First-principles data

Calculations on trigonal BaO8SSeSr [P3m1] with HSE06 (remark: doubtful: it includes the strain energy of another functional's geometry) yield a BaSrS2O8–BaSrSe2O8 mixing energy (P-3m1 endmembers as reference) of 5.837 meV atom⁻¹.